Simulation summary

Compound	Case	Method	Nitrogen–hafnium bond distance in the defect center [angstrom]
bixbyite indium oxide	Hf-N pair (Hf_In–N_O), defect charge 0, C1 point symmetry	HSE06 at r²SCAN's lattice	2.071